Computed values

Task: estimate the WC result for PtSTe [F-43m].
Answer: volume 24.6 Å³ per atom